ZrVCoSi2 in I-4m2 by GGA-PBEsol → ΔH_f -0.61 eV per atom
BaCa2Sb2 in P-3m1 by LDA → ΔH_f -1.09 eV per atom
fluorite-type CoSi2 by GGA-PBE (remark: doubtful: it includes the strain energy of another functional's geometry) → ΔH_f -0.46 eV per atom; vs measured: formation enthalpy = -24.6 kcal/mol (298 K)
TaGeSi in Cm by MACE-MPA-0 (machine-learned potential) → ΔH_f -0.28 eV per atom
InGaSeTe in R3m, 2D form, number of layers: 1 by PET-OMAD-S+D3(BJ) (machine-learned potential) → ΔH_f -0.23 eV per atom
In8Te3Se3S2 in P3m1 by MACE-MPA-0+D3(BJ) (machine-learned potential) → ΔH_f -0.42 eV per atom
ScAlO3 in R-3 by r²SCAN (remark: doubtful: it includes the strain energy of another functional's geometry) → ΔH_f -3.56 eV per atom
Ti4AlSi3 in Pm by GGA-PBEsol → ΔH_f -0.71 eV per atom
ordered Si0.125Ge0.875 in R3 by MS2 (remark: doubtful: it includes the strain energy of another functional's geometry) → ΔH_f 0.15 eV per atom
ZrSn3S8 in C2/m by r²SCAN+rVV10 (remark: doubtful: it includes the strain energy of another functional's geometry) → ΔH_f -0.88 eV per atom
LaSi2NbO8 in I-4m2 by LDA (remark: doubtful: it includes the strain energy of another functional's geometry) → ΔH_f -3.19 eV per atom
Ir3Pd in Pm-3m by GGA-PBE → ΔH_f 0.19 eV per atom
PbGeO2 in Pc by LDA (remark: doubtful: it includes the strain energy of another functional's geometry) → ΔH_f -1.39 eV per atom
Ga4PAs3 in Cm by MS2 (remark: doubtful: it includes the strain energy of another functional's geometry) → ΔH_f -0.35 eV per atom
Si5C3 in P-43m by PET-OMat-S (machine-learned potential) → ΔH_f 0.14 eV per atom
L12 MnPt3 in Pm-3m by PW91 (remark: doubtful: it includes the strain energy of another functional's geometry) → ΔH_f -0.38 eV per atom